First-principles data

crystal & case & theory & remark & ¹⁷O NMR quadrupolar coupling parameter C_Q [MHz] \\
\hline
a-InGaZnO₄ & O atom (bonded to 1 In, 2 Ga and 1 Zn; 3.65 Å from the defect) at an O vacancy holding one H (charge -1; as H on metal; the missing O was bonded to 1 In, 1 Ga and 2 Zn; nearest metals Ga at 1.7 Å, Zn at 2.0 Å, Zn at 2.4 Å, In at 3.1 Å and Ga at 3.2 Å) & HSE06 on r2SCAN geometries & such values missed their lab check; a learned potential made the glass; it may ionize in a larger cell; metals trap two of the electrons, and in HSE06 such forms are almost never as stable as charge +1 & -2.76 \\